Simulation summary

Crystal & System & Theory & Remark & Net Pt growth per cycle (100 °C) [atoms/nm²] & Net Pt growth per cycle (200 °C) [atoms/nm²] \\
\hline
ABC-type thermal ALD of Pt on Pt(111) (A = Pt(CH₃)₂(CO)₂, B = HI, C = H₂) & doses: 10 Pa for 2 s then 100 Pa for 10 s then 100 Pa for 10 s, with 5 s purges & a mean-field microkinetic model on optB88-vdW//rev-vdW-DF2 (worse than guessing on published processes) & this model missed its lab check; the model has no sink for the precursor's carbon, so any that stays limits growth; saturation is unsure, as dense layers rebuild the surface; self-limited growth, with solid C favoured & 7.4 & 7.5 \\